DFT results

formula  functional  result
Σ9(221) grain boundary in Cu with C at interstitial sites 1 and 2  PET-MAD (a learned potential)  segregation energy per defect -0.0329 eV; boundary energy 0.821 J/m²; excess volume 0.768 Å
Ru Σ7(0001) twist GB with O_i at site 1  PET-MAD (a learned potential)  segregation energy per defect -1.13 eV; excess volume 0.214 Å
Σ5(310) molybdenum grain boundary with carbon segregated to interstitial site 3 in a 2-fold supercell  PET-MAD (a learned potential)  segregation energy per defect -2.30 eV; excess volume 0.316 Å
a Σ9(114) grain boundary in Cu with S for its tight atom  r²SCAN (VASP, on a learned potential's structure, coarse mesh)  segregation energy per defect -0.0264 eV
a Σ7 twist (111) grain boundary in Cu with its roomy atom taken out and its tight atom taken out  PET-MAD (a learned potential)  segregation energy per defect -0.352 eV; boundary energy 1.06 J/m²; excess volume 0.462 Å
Ru(10-13) GB with C_i at site 2 and C_i at site 3  PET-MAD (a learned potential)  segregation energy per defect -0.0209 eV; boundary energy 0.593 J/m²; excess volume 0.514 Å
Σ17(530) GB of Mo with O inserted in cavity 3  PET-MAD (a learned potential)  segregation energy per defect -2.22 eV; boundary energy 0.558 J/m²; excess volume 0.349 Å
Ru (10-15) grain boundary with S at interstitial site 1, substitutional C at the loose site and substitutional S at the tight site  PET-MAD (a learned potential)  segregation energy per defect -1.02 eV; boundary energy 0.198 J/m²; excess volume 1.02 Å
Ru (10-14) GB structure 2 with S_i at site 2  PET-MAD (a learned potential)  segregation energy per defect -1.78 eV; boundary energy 0.566 J/m²; excess volume 0.533 Å